First-principles data

Within r2SCAN meta-GGA, CsBeNbSe4 (I-4, #82) is found to have a heat of formation of -1.07 eV atom⁻¹.
Within r2SCAN meta-GGA, NaMoO3 (Pnma, #62) is found to have a heat of formation of -2.19 eV atom⁻¹.
ZrNbGa4 (C2/m) was studied in r2SCAN meta-GGA, where its heat of formation equals -0.47 eV atom⁻¹.
CaMgS2 (P3m1, #156) was studied in r2SCAN+rVV10, where its heat of formation equals -1.94 eV atom⁻¹.